DFT results

[DFT-HSE06] MgHg4STe4 [Imm2, orthorhombic], (100)-oriented surface, 9.1 Å thin film: electron affinity χ = 4.3 eV
[DFT-PBEsol] HfZr3C2N2 [C2/m]: density of states N(E) averaged over approximately E_F ± 0.4 eV = 0.272 states/eV per atom
[DFT-PBEsol] ScPdIn2 [Cmcm], (001) surface, 10.9 Å film: surface energy per unit area = 1.4 J m⁻²
[DFT-HSE06] B1 magnesium monoxide, germanium-on-magnesium substitution (GeMg), 1/27 substitution: calculated maximum gap around the Fermi energy = 3.885 eV, calculated electronic gap between occupied and empty levels = 3.885 eV; vs experiment: undoped MgO (Fm-3m): band gap = 7.7 eV (direct, optical)